Calculations on an O atom (neighbours Ga at 1.84 Å (which has 4 O), Zn at 1.99 Å (4 O), In at 2.16 Å (5 O); 2.35 Å from the defect) at an O vacancy holding one H (charge +1; as H on metal; the missing O was bonded to 1 In, 1 Ga and 2 Zn; nearest metals Zn at 2.1 Å, Ga at 2.1 Å, In at 2.1 Å, Zn at 2.3 Å and Zn at 3.3 Å) in amorphous InGaZnO4 with HSE06 on r2SCAN geometries (remark: such values missed their lab check; a learned potential made the glass; the sign means little, as η is near 1) yield a quadrupole coupling C_Q of ¹⁷O of 5.06 MHz and a field-gradient asymmetry η of 0.80.